- CoNiGeSi3, (11-20) surface slab, ~8 Å thick: DFT-LDA E_vac − EF 4.97 eV